First-principles data

Calculations on the Ru-O pair (Ru on Ir's site and O off-centre on a vacant Ir site) in Ir (Fm-3m) (108-site supercell, 2.96 Å apart, on lattice sites 2.72 Å apart, sharing 1 host neighbour, O beside 3 Ir) with r2SCAN yield a change in the relaxation volume on pairing of 0.1 Å³, a largest displacement of a host atom of 0.11 Å, a Bader charge of Ru of 0.38 e, a shortest Ru-Ir distance of 2.67 Å, a displacement of Ru off the lattice site of 0.03 Å and a Bader charge of O of -0.79 e.